Computed values

BaYFe$_4$O$_7$ (space group P1)
functional: r2SCAN+U
formation energy per atom: -2.23 eV atom⁻¹

La$_2$TcO$_5$ (space group C2/c)
functional: DFT (r2SCAN)
calculated bandgap: 1.73 eV